Simulation summary

Mg3Cd3STe5 (space group P3m1) was studied in hybrid DFT (HSE06), where its computed largest gap near E_F equals 1.443 eV and its computed occupied-unoccupied gap equals 1.443 eV.